Simulation summary

When the etch step *Hf + *OH + HF(g) + NH3(g) → *Hf-F + H2O(g) + NH3(g) (HF turning OH into H2O, with NH3 as the proton's relay) on hydroxylated m-HfO₂(001) (7.6 bridging OH nm⁻²) (1.06 nm² cell) is calculated with rev-vdW-DF2//r2SCAN+rVV10 (remark: not checked against measurements; a better way to the gas may need less; the product is barely a minimum), the total desorption energy of both volatile products is 1.89 eV.
We ran HSE06-D3(BJ)//r2SCAN+rVV10 on the etch step *Ta + *OH + HF(g) + NH3(g) → *Ta-F + H2O(g) + NH3(g) (HF turning OH into H2O, with NH3 as the proton's relay) on amorphous Ta2O5 with 4.7 OH per nm² (at a site with one Ta that starts bonded to O at 1.88, O at 1.89, O at 1.90, O at 1.91 and O at 2.05 Å, 1.27 nm² cell) (remark: not checked against measurements; a better way to the gas may need less; one patch of a glass that a learned potential made; the surface is metastable, as it has a lower form) and found that its energy cost of releasing both volatile products from the surface into the gas phase is 1.47 eV.
When the etch step (*O)SiF3 + HF(g) + NH3(g) → *OH + NH3(g) + SiF4(g) (HF breaking the last Si-O back bond, with NH3 as the proton's relay; once the site has reacted with 2 HF) on amorphous SiO2 with 4.1 OH per nm² (at a site where one Si atom starts bonded to F at 1.57, F at 1.57, F at 1.57, O at 1.59 Å, 1.45 nm² cell) is calculated with ωB97M-V//r2SCAN+rVV10 (remark: not checked against measurements; one patch of a glass that a learned potential made; one site of one small amorphous model; the surface is metastable, as it has a lower form), the total desorption energy of both volatile products is 0.94 eV.
When the etch step *Ga + *NH2 + HF(g) + H2O(g) → *Ga-F + H2O(g) + NH3(g) (HF turning NH2 into NH3, with H2O as the proton's relay) on GaN(0001) (0.75 ML NH₂ + 0.25 ML NH₃, occupying all Ga top sites) (1.05 nm² cell) is calculated with r2SCAN+rVV10 (remark: not checked against measurements; includes a rearrangement after desorption; the polar slab has an unscreened field), the total desorption energy of both volatile products is -0.95 eV.